Calculated properties

formula & space group & system & method & volume [Å³/atom] \\
\hline
silver zinc gallium oxide (AgZn$_2$GaO$_4$) & I$\bar{4}$2m, tetragonal & P = 4 GPa & DFT-PBEsol & 12.2 \\
Pb$_3$Zn$_2$CdS$_3$Se$_3$ & Cm, monoclinic & - & DFT (r2SCAN) & 28.1 \\